DFT results

When Zr4Mo4SiGe3 (space group Pm) is calculated with DFT-PBEsol, the formation energy per atom is -0.69 eV atom⁻¹.

We ran r2SCAN+SOC on Hf3TiBi2As2 (space group P-3m1) (P-3m1 order with 0% unlike pairs) (remark: doubtful: it includes the strain energy of another functional's geometry) and found that its formation energy per atom is -0.71 eV atom⁻¹.

When ordered Cd₀.₅Zn₀.₅Te (space group Pna2₁) is calculated with PET-MAD-S 1.6 (machine-learned potential), the formation energy per atom is -0.58 eV atom⁻¹.

When Fe₂Ni (space group Cmcm) is calculated with hybrid DFT (HSE06) (remark: doubtful: it includes the strain energy of another functional's geometry), the formation energy per atom is -0.03 eV atom⁻¹.

When Y₃Sc₂InN₆ (space group Pmm2) is calculated with hybrid DFT (HSE06), the formation energy per atom is -1.57 eV atom⁻¹.

We ran DFT (LDA) on Ti₂Ta₃Hf₃ (space group Immm) (remark: doubtful: it includes the strain energy of another functional's geometry) and found that its formation energy per atom is 0.18 eV atom⁻¹.

We ran WC on NaInGeS₄ (space group I-4) and found that its formation energy per atom is -0.65 eV atom⁻¹.

When BaSr₂CdTe₄ (space group P2/m) is calculated with DFT-PBEsol, the formation energy per atom is -1.27 eV atom⁻¹.